Q: What does r2SCAN molecular dynamics give for the recoil ejection of Hf from the surface of reconstructed clean monoclinic HfO2(001) in which each replaced O then gave way to 2 F, at 2.8 per nm² (out-of-plane outward kick to Hf, recoil energy 17.24 eV, surface bonds 4 Hf-O and 2 Hf-F, 1.21 Å below the highest atom, 1.06 nm² cell, T 0 K, one MD run)?
A: The angle of departure from the surface normal as the recoiling HfF2O comes clear is 24 degrees, the lateral kinetic energy of HfF2O as it clears the surface is 0.35 eV, the E_kin (rot. + vib.) of the outgoing HfF2O as it escapes the surface is 1.58 eV, the kinetic energy E_k of the slab as the HfF2O comes free of the surface is 2.28 eV and the Δr_max of the slab atoms as the ejected HfF2O comes clear is 0.58 angstrom.

Q: What does PBEsol on HSE06 geometries give for tungsten substituting for gallium in Ga1 In1 O4 Zn1 (space group P2/m, No. 10) (Ga and Zn ordered in rows, charge +1, spin 1, about Cs symmetry, nucleus: In with 6 O at 2.15 to 2.26 Å, 3.7 Å from the atom with the most spin) (remark: the isotropic part lacks core polarization)?
A: The Fermi contact hyperfine parameter a of ¹¹⁵In is 70.3 MHz and the anisotropic ¹¹⁵In hyperfine interaction constant b (A∥ = a + 2b) is 1.26 MHz.

Q: What does DFT (PBEsol) give for the band of the O-H stretch of hydrogen-bonded OH bonded to Si (one mode per cell) at the reacting site before the step O-HfCl3* + NH3 → O-HfCl2(NH2)* + HCl (earlier: HfCl4 binds at O-H and loses Cl as HCl) on α-cristobalite SiO2(101) with 4.9 single silanols per nm² (1.6 nm² cell) (remark: not checked against measurements; rough, from few k-points)?
A: The in-plane IR intensity per cell (x + y) is 770 km/mol.

Task: estimate the ωB97M-V/SMD//B3LYP-D4 result for the cleavage of the Si–O bond by H3PO4 in water for the SiF3-OSiH3 cluster model of SiO2 (no further explicit solvent waters, etchant at 1 M, associative pathway) (remark: this method missed its lab check; in ωB97M-V/SMD it lies below a neighboring minimum, so is no barrier from that side).
Answer: ΔG(separated reactants → TS2) at 25 °C (H transfer) 46.1 kJ mol⁻¹

Q: What does a mean-field microkinetic model on r2SCAN+rVV10//rev-vdW-DF2 (worse than guessing on published processes) give for thermal ALD of RuAl on Al/Ru-terminated RuAl(110) from Ru(C6H6)(chd), then Al(CH3CH(CH2)CH3)3 (doses: 10 Pa for 2 s then 100 Pa for 10 s, with 5 s purges, chd: 1,3-cyclohexadiene) (remark: this model missed its lab check; the model has no sink for the precursor's carbon, so any that stays limits growth; the slab's lower magnetic state isn't used; no growth of RuAl, with solid C favoured; that may be false, as this functional puts deposition too far uphill; not yet steady)?
A: The net areal density of Al atoms added per cycle at 200 °C is 0.00 atoms/nm² and the net areal density of Ru atoms added per cycle at 200 °C is 0.00 atoms/nm².

Task: estimate the result of a mean-field microkinetic model on RPBE//rev-vdW-DF2 (worse than guessing on published processes) for the Cp2MoCl2/N2O thermal ALD process for Mo on a Mo(110) surface (doses: 10 Pa for 2 s then 100 Pa for 10 s, with 5 s purges) (remark: this model missed its lab check; the precursor already loosens a ligand as it lands; the model has no sink for the precursor's carbon, so any that stays limits growth; saturation is unsure, as dense layers rebuild the surface; no growth of Mo, with solid C favoured; that may be false, as this functional puts deposition too far uphill).
Answer: net areal density of Mo atoms added per cycle at 100 °C 0.00 atoms/nm²

Q: What does HISS give for Mg on Hf's site next to a vacancy of O in HfZrO4 (space group Pc) (on the O site with 2 Hf + 2 Zr neighbours at a mean 2.19 Å, net spin 1 μB at charge -1 and 0 μB at charge -2, in a metastable form at charge -1) (remark: this method missed its lab check)?
A: The charge-state transition level (−/2−) referenced to the VBM is 5.01 eV and the charge-state transition level (−/2−) under the CBM is 1.48 eV.

Q: What does HSE06 on r2SCAN geometries give for an In atom (neighbours O at 2.05, 2.08, 2.09, 2.13 and 2.61 Å; nearest metal Ga at 3.18 Å; 2.47 Å from the defect) at an O vacancy (charge +2; the missing O was bonded to 2 In, 1 Ga and 1 Zn; nearest metals In at 2.5 Å, Zn at 2.5 Å, In at 2.6 Å, Ga at 3.1 Å and Ga at 3.1 Å) in amorphous In-Ga-Zn-O (In:Ga:Zn = 3:2:1) (remark: such values missed their lab check, which had only other elements; a learned potential made the glass)?
A: The ¹¹⁵In nuclear quadrupole coupling constant (C_Q) is -267 MHz and the electric field gradient asymmetry parameter is 0.45.

Task: estimate the RPBE-D3//r2SCAN+rVV10 result for Mo(CO)6 adsorbed on bare GaN(10-10) (coverage 1.01 per nm², intact) (remark: not checked against measurements).
Answer: adsorption energy (negative if bound) -1.44 eV

Task: estimate the PBEsol ΔSCF on r2SCAN geometries result for silicon on the hafnium site paired with fluorine substituting for oxygen in zircon-type HfSiO4 (charge -1, atom: Si with 3 O at 1.83 to 1.96 Å, part of the defect) (remark: such values missed their lab check; the frozen core may make Si's shifts 10 to 20% too large).
Answer: Si 2p XPS chemical shift relative to the defect-free host -1.32 eV

Task: estimate the r2SCAN+rVV10 result for a neutral S atom on Ge's site in H-terminated Ge(110) (1.36 nm² surface cell) (remark: includes a rearrangement of the surface).
Answer: average sulfur–host bond length in the first atomic layer of the surface 2.42 angstrom, avg. S-host bond length (S in atomic layer 2) 2.41 angstrom and mean S–host bond length d_avg at a site in the third atomic layer 2.38 angstrom

Task: estimate the ωB97X-D3(BJ) result for the saddle point on the gas-phase silylation path Zr(N(CH3)2)4 + SiH4 → Zr(N(CH3)2)3(SiH3) + HN(CH3)2 (S = 0 pathway).
Answer: forming H–N bond length 1.36 angstrom and Mayer bond order of the developing hydrogen–nitrogen bond 0.30

Q: What does optB88-vdW//rev-vdW-DF2 give for Al(CH3)2Cl on η2-CuAl(001), Al/Cu termination, axes chosen so that b < c < a (remark: the same calculation in rev-vdW-DF2 missed its lab check)?
A: The adsorption energy E_ads (negative = bound) is -1.65 eV and the formation energy w.r.t. Al(s) + CH4(g) + HCl(g) + H2(g) is -1.72 eV.

Q: What does HSE06 on r2SCAN geometries give for an O atom (bonded to 3 Ga; 2.95 Å from the defect) at interstitial H (charge +1; as a hydroxyl; nearest metals Zn at 2.3 Å, Ga at 2.4 Å, Ga at 2.9 Å, Zn at 3.0 Å and Ga at 3.1 Å) in amorphous ternary oxide containing gallium and zinc in a mole ratio of 2 to 1 (remark: such values missed their lab check; a learned potential made the glass; includes a lasting rearrangement of the glass)?
A: The ¹⁷O quadrupole coupling C_Q (eQV_zz/h) is 6.31 MHz.

Q: What does hybrid DFT (HSE06) give for Si on Zr's site next to a vacancy of O in monoclinic ZrO2 (space group P21/c) (charge +1, spin 1/2, on the O site with 3 Zr at a mean 2.09 Å, about C1 symmetry, nucleus: O with 4 Zr at 2.16 to 2.35 Å, 5.96 Å from the atom with the most spin) (remark: this charge is never the stable one)?
A: The Fermi contact hyperfine coupling a_iso of ¹⁷O is -18.2 MHz, the axial component of the ¹⁷O hyperfine tensor, (A∥ − A_iso)/2 is -1.27 MHz, the eQV_zz/h at the ¹⁷O nucleus is -1.16 MHz, the asymmetry parameter η is 0.30, the site spin magnetisation (Voronoi-cell integration) is 0.013 electrons and the local s-channel spin population (PAW-sphere projection) is 0.002 electrons.

Q: What does DFT (r2SCAN) give for an In atom (bonded to 6 O; 2.66 Å from the defect) at interstitial H (charge +1; as a hydroxyl; nearest metals Zn at 2.4 Å, Zn at 2.4 Å, In at 2.5 Å, In at 2.6 Å and In at 2.7 Å) in amorphous In-Ga-Zn oxide (In:Ga:Zn = 2:1:3) (remark: not checked against measurements; a learned potential made the glass; without the cell's charged background, about 0.2 eV higher per unit of positive charge; with the core hole its sign may differ)?
A: The initial-state ΔBE(In 1s) vs. the In mean in the defect-free film is 0.23 eV and the In 1s binding energy shift in the initial-state approximation, relative to the same atom without the defect is 0.15 eV.

Task: estimate the optB88-vdW//rev-vdW-DF2 result for the reaction SiIOC(CH3)(CHC(CH3)(O))* → SiOC(CH3)(CHC(CH3)(O))* + I* on Co/Si-terminated CoSi2(110) (remark: the same calculation in rev-vdW-DF2 missed its lab check; DFT didn't follow the whole path).
Answer: E_a from the adsorbed reactant 0.35 eV

Task: estimate the r2SCAN-D4/SMD//B3LYP-D4 result for Si-O scission of Si(C(CH3)3)(OH)2-OSiH3 by HF, aqueous phase, low-k or silane-monolayer cluster model (3 added explicit waters, c(etchant) = 1 mol/L, along the associative path) (remark: this method missed its lab check).
Answer: activation free energy at 25 °C (largest rise from the reactants or any earlier minimum) 71.2 kJ mol⁻¹ and log10 of the Eyring rate constant per bond (s⁻¹) at 25 °C and 1 M etchant 0.3

Task: estimate the LAK on r2SCAN geometries result for InAlP2 (P-4m2) with C on 3.12% of the In sites (3.4×10²⁰ cm⁻³) (ordered alloy, periodic array of neutral dopants, at the undoped r2SCAN lattice, site symmetry m, no spin-orbit coupling) (remark: not checked against measurements; another form is close in energy, and other methods may prefer it).
Answer: calculated average majority-spin C p-level energy in the gap above the valence-band edge 0.40 eV, calculated bottom of the majority-spin C p level in the gap above the valence band edge 0.33 eV, calculated majority-spin C p gap-level top, E − E_VBM 0.44 eV, electron filling of the majority-spin carbon p level in the bandgap 100 % and share on C of the majority-spin C p level in the gap 31 %

Q: What does rev-vdW-DF2 give for an ordered monolayer of the carboxylic acid C7H5F9O2 (R-COOH → RCOO* + ½ H2, R = 1H,1H,2H,2H-perfluorohexyl) on pristine (111) facet of Pt (3.75 molecules per square nanometre, with 1 in the computational cell)?
A: The number of gauche dihedrals in the tail chains is 0 per cell, the mean number of surface anchoring bonds is 2 per molecule and the average adsorbate–substrate bond length d(O–Pt) is 2.13 angstrom.

Q: What does HSE06 ΔSCF on r2SCAN+rVV10 geometries give for a C atom (in C12H31MoN4; bonded to 3 H and N; C-N 1.46 Å; one of 2 alike) of reacted Mo(NtBu)2(NMe2)2 (turned into C12H31MoN4 (with H from the slab, on O)) on Si(100)-2×1 surface saturated with H–Si–Si–OH dimers, all oriented the same way within a row (adsorbed at an areal density of 0.42/nm²) (remark: its lab check passed, but had no case like this; the surface is metastable, as it has a lower form; other products may be lower)?
A: The C 1s core ionization energy (relative to the vacuum level of the surface with no adsorbate, calibrated using one experimental peak) is 289.55 eV.

Task: estimate the HSE06 on r2SCAN+rVV10 geometries result for monoclinic (P21/c) ZrO2 with Sc on 3.12% of cation sites and Cl on 1.56% of anion sites (stress-free, Zr31ScO63Cl SQS supercell, one configuration) (remark: not checked against measurements).
Answer: HOMO energy relative to the polar Pca2_1 phase, anion-aligned -0.06 eV and ΔE_C relative to the polar Pca21 phase (aligned at the anions) -0.20 eV

Q: What does ωB97M-V/SMD//B3LYP-D4 give for the initial intermediate of Ga-P bond oxidation by H2O2 in the GaP cluster Ga(OH)2(H2O)-PH2 in water (3 further explicit waters, etchant at 1 mol/L, multistep oxidation; at this point: with the bond whole and a new group other than water on the metal)?
A: The bond order (Wiberg) of the Ga–P linkage to the departing fragment is 0.96, the q_IAO(central Ga) is 1.09 e and the IAO atomic charge on the departing P atom is -0.21 e.

Task: estimate the DFT (r2SCAN) result for platinum substituting for molybdenum in Mo1 N1 (space group Pnma, No. 62) (chemical potentials bounded by the elemental phases or spontaneous vacancy formation, competing compounds not considered) (remark: not checked against measurements; the perfect host can distort, which makes this less sure).
Answer: heat of solution of bulk platinum at the Mo-rich limit 4.01 eV and heat of solution of bulk platinum at the N-rich limit 2.99 eV